Simulation summary

Crystal  Symmetry  Method  Result
LaRhSn  P-62m  r2SCAN  C$_{11}$ 132 GPa; C$_{12}$ 81.0 GPa; C$_{13}$ 79.1 GPa; C$_{33}$ 158 GPa; C$_{44}$ 42.7 GPa
AgZn$_6$Al$_3$  P-3m1  r2SCAN  volume-specific absorption cross-section σ$_{abs}$/V of a small sphere in H₂O (400–700 nm) 5.3 μm²/μm³; volume-specific absorption cross-section σ$_{abs}$/V of a small sphere in H₂O (700–1350 nm) 1.3 μm²/μm³
Sn$_4$AsSe$_7$  Cm  r²SCAN+rVV10  enthalpy of formation -0.35 eV/atom
Ca$_3$Pt$_2$Au  Cmmm  r2SCAN  calculated band gap in the presence of spin-orbit coupling 0.00 eV